Computed values

## silanol-terminated SiO<sub>2</sub> (α-cristobalite, (101) face) with 4.9 single ≡Si–OH sites per nm², C atom (in C2H6Ga; bonded to 3 H and Ga; one of 2 alike) of the adsorbed product of the step O-H* + GaMe3 → O-GaMe2* + CH4, at a coverage of 0.61/nm²
r2SCAN on r2SCAN+rVV10 geometries results
remark: the product may have lower forms
Bader charge of C (ground state): -0.46 e
Bader charge of C (with the core hole, counting its charge): -1.20 e
adsorbate's gain of Bader electrons with the core hole (which overstates the charge transfer): 0.11
range of the initial-state C 1s shifts over the like atoms (highest less lowest): 0.09 eV